Computed values

GeSi2Se6 (C2/c, no. 15) / r²SCAN+rVV10 and r²SCAN / strongest infrared line: 412 cm-1 / strongest infrared line's intensity: 516 km/mol / total infrared intensity: 2865 km/mol / highest polar longitudinal frequency: 474 cm-1
Sr3FeMoO7 (strontium iron molybdenum oxide) (I4mm, no. 107) / r²SCAN+U and PBEsol+U / strongest infrared line: 599 cm-1 / strongest infrared line's intensity: 3326 km/mol / total infrared intensity: 14262 km/mol / highest polar longitudinal frequency: 810 cm-1
Ba3In2MoO9 (barium indium molybdenum oxide) (P-3m1, no. 164) / r²SCAN / strongest infrared line: 157 cm-1 / strongest infrared line's intensity: 3009 km/mol / total infrared intensity: 16987 km/mol / highest polar longitudinal frequency: 754 cm-1
Ga7BN8 (Cm, no. 8) / r²SCAN / strongest infrared line: 615 cm-1 / strongest infrared line's intensity: 1986 km/mol / total infrared intensity: 15387 km/mol / highest polar longitudinal frequency: 836 cm-1
SrCd2Sb2 (strontium cadmium antimonide) (P-3m1, no. 164) / r²SCAN+rVV10 and r²SCAN / strongest infrared line: 136 cm-1 / strongest infrared line's intensity: 687 km/mol / total infrared intensity: 1059 km/mol / highest polar longitudinal frequency: 164 cm-1
19H-silicon carbide / r²SCAN / strongest infrared line: 800 cm-1 / strongest infrared line's intensity: 1649 km/mol / total infrared intensity: 2590 km/mol / highest polar longitudinal frequency: 978 cm-1 [experiment: SiC (3C, F-43m): zone-centre LO phonon 972.7 cm⁻¹ (zero-pressure intercept of fit to pressure data, Raman scattering)]
AgZn2AlSe4 (silver zinc aluminum selenide) (I-42m, no. 121) / r²SCAN / strongest infrared line: 348 cm-1 / strongest infrared line's intensity: 598 km/mol / total infrared intensity: 1737 km/mol / highest polar longitudinal frequency: 384 cm-1
K2PdC2 (potassium palladium carbide) (P-3m1, no. 164) / r²SCAN / strongest infrared line: 313 cm-1 / strongest infrared line's intensity: 155 km/mol / total infrared intensity: 434 km/mol / highest polar longitudinal frequency: 515 cm-1
TlAlSe2 (I4/mcm) / r²SCAN+rVV10 and r²SCAN / strongest infrared line: 325 cm-1 / strongest infrared line's intensity: 590 km/mol / total infrared intensity: 1189 km/mol / highest polar longitudinal frequency: 378 cm-1
lead aluminate (Ama2, no. 40) / r²SCAN / strongest infrared line: 805 cm-1 / strongest infrared line's intensity: 597 km/mol / total infrared intensity: 5010 km/mol / highest polar longitudinal frequency: 950 cm-1
Sr5As3F (I4/mcm) / r²SCAN+rVV10 and r²SCAN / strongest infrared line: 139 cm-1 / strongest infrared line's intensity: 669 km/mol / total infrared intensity: 2802 km/mol / highest polar longitudinal frequency: 327 cm-1
stannite Cu2BeSnS4 / r²SCAN / strongest infrared line: 462 cm-1 / strongest infrared line's intensity: 1256 km/mol / total infrared intensity: 2521 km/mol / highest polar longitudinal frequency: 557 cm-1
AgCNH2S2 (I-42d) / r²SCAN / strongest infrared line: 3446 cm-1 / strongest infrared line's intensity: 1470 km/mol / total infrared intensity: 4752 km/mol / highest polar longitudinal frequency: 3457 cm-1
CaGeSe2 (Pm, no. 6) / r²SCAN+rVV10 and r²SCAN / strongest infrared line: 79 cm-1 / strongest infrared line's intensity: 535 km/mol / total infrared intensity: 1432 km/mol / highest polar longitudinal frequency: 239 cm-1
Tl2Mn(H2P2O7)2·2H2O (P-1, no. 2) / r²SCAN+U and HSE06 / strongest infrared line: 2604 cm-1 / strongest infrared line's intensity: 8988 km/mol / total infrared intensity: 37428 km/mol / highest polar longitudinal frequency: 3441 cm-1
MgGa2TeO6 (C2/c, no. 15) / r²SCAN / strongest infrared line: 385 cm-1 / strongest infrared line's intensity: 1237 km/mol / total infrared intensity: 7709 km/mol / highest polar longitudinal frequency: 792 cm-1